Computed values

| compound | system | method | remark | optimal packing density among 3.93, 4.49 and 5.24 (lowest energy per molecule) [molecules/nm²] |
|---|---|---|---|---|
| Ir(111) (clean surface) | ordered monolayer of the phosphonic acid C6H7O3P (R-PO(OH)2 → RPO3* + H2, R = phenyl) | optB88-vdW on rev-vdW-DF2 geometries | this kind of calculation missed its lab check | 5.24 |